| Compound | System | Functional | Remark | E_mix (reference: MnPSe3 and MnPS3 sheets of the same type) [meV/atom] |
|---|---|---|---|---|
| Mn2P2Se5S | 2D form | PBE | not the ground state; doubtful: it includes the strain energy of another functional's geometry | 3.768 |